MACE-MPA-0 (machine-learned potential) gives Co$_3$IrMo$_4$Rh$_8$ (No. 8) a compression modulus of 289 GPa.
DFT (PBEsol) gives Cd2SeTe (Pmn21) a compression modulus of 46 GPa.
r2SCAN meta-GGA gives C$_4$NbSiTa$_2$ (No. 156) a compression modulus of 213 GPa.
r2SCAN meta-GGA predicts that Ag$_3$Pt (No. 139) has a compression modulus of 136 GPa.
MACE-MPA-0 (machine-learned potential) gives InPd (No. 221) a compression modulus of 105 GPa.
PET-OMAD-S (machine-learned potential) predicts that Cu$_6$PbS$_8$W (No. 216) has a compression modulus of 60 GPa.
MACE-MPA-0 (machine-learned potential) gives CdScSbS (R3m) a compression modulus of 33 GPa.
MACE-MPA-0 (machine-learned potential) gives Fe7SnAl4 (P-3m1) a compression modulus of 151 GPa.
EAM (force field) gives Co$_3$CuPt$_2$ (No. 12) a compression modulus of 193 GPa.
PET-OMat-S (machine-learned potential) predicts that B$_3$Fe$_2$Os (No. 155) has a compression modulus of 297 GPa.
r2SCAN meta-GGA gives AsPaSe (No. 129) (remark: doubtful) a compression modulus of 76 GPa.
r2SCAN meta-GGA predicts that C$_2$GaMo$_3$ (No. 194) has a compression modulus of 233 GPa.
PET-MAD-S 1.6 (machine-learned potential) gives Cd$_6$Cu (No. 148) (in the Ag$_6$Cu lattice) a compression modulus of 138 GPa.
DFT (PBEsol) predicts that Li$_4$Sc$_3$Te$_8$Y (No. 12) has a compression modulus of 48 GPa.
PET-MAD-S 1.6 (machine-learned potential) gives AgCd$_6$Sn (No. 123) a compression modulus of 57 GPa.
PET-OMat-S (machine-learned potential) predicts that InO$_4$Sb (No. 63) has a compression modulus of 58 GPa.
DFT (PBEsol) gives GaIr$_4$La$_2$Pb$_3$ (No. 115) a compression modulus of 127 GPa.
DFT-LDA gives BCdLiN$_2$ (No. 119) a compression modulus of 92 GPa.
DFT (PBEsol) gives HfSiV (No. 129) a compression modulus of 175 GPa.
r2SCAN meta-GGA gives Ag$_3$HfLiTe$_4$ (No. 215) a compression modulus of 29 GPa.
MACE-MPA-0 (machine-learned potential) predicts that Co$_3$Pd$_2$Pt$_3$ (No. 156) has a compression modulus of 201 GPa.
rVV10 gives Ba2CdZnO2S2 (P3m1) a compression modulus of 57 GPa.
DFT (PBEsol) predicts that Ga$_3$SSe$_3$ (No. 166) has a compression modulus of 67 GPa.
HSE06 hybrid DFT gives BaCu$_2$Ni (No. 166) a compression modulus of 54 GPa.